PBE0-D3(BJ)//ωB97X-D3(BJ) predicts that gaseous Co(N(CH3)2)(CO)3 (remark: a ground state's spin is unsure) has an energy of the singlet relative to the triplet of 17.2 kJ/mol.

transition-state theory on r2SCAN+rVV10 (no better than guessing on published processes) gives the initial uptake of MoCl5 after the inhibitor pinacolborane (100 Pa; a full layer wherever it stays) on clean molybdenum (110) versus OH-terminated amorphous SiO2 (4.1 OH/nm²) (gas-phase precursor at a pressure of 10 Pa) (remark: this method missed its lab check on sticking probabilities; first steps on ideal surfaces, not a film's selectivity; one patch of a glass that a learned potential made; the limits are for a further step that takes 1 s or no time; the slab has a lower form; this approach missed its lab check on selectivity; uptake on Mo(110) is rough; uptake on SiO2 is rough) a lower limit of log10 of the uptake rate on Mo(110) over that on SiO2 (400 °C) of -0.2 and a upper limit of log10 of the uptake rate on Mo(110) over that on SiO2 (400 °C) of 1.8.

r2SCAN+rVV10 predicts that WZ AlN(0001) between (0001)-oriented ruthenium plates with no voltage across them (8 cation planes thick, hcp Ru strained to fit the film, abrupt single-domain model) (remark: not checked against measurements; sensitive to the k-mesh) has an electric displacement field in the film's middle of 136.0 μC/cm².

BEEF-vdW on rev-vdW-DF2 geometries predicts that an ordered monolayer of the phosphonic acid C6H7O3P (R-PO(OH)2 → RPO3H* + H*, R = phenyl, H* on a surface anion) on bare monoclinic HfO2(-111) substrate (remark: this kind of calculation missed its lab check; at one density or more, a proton has passed between the heads, so the equation gives their average form; at one density or more, protons moved, so the layer isn't quite the equation's product) has a packing density with the lowest energy per molecule (out of 2.29 and 4.58) of 2.29 molecules/nm².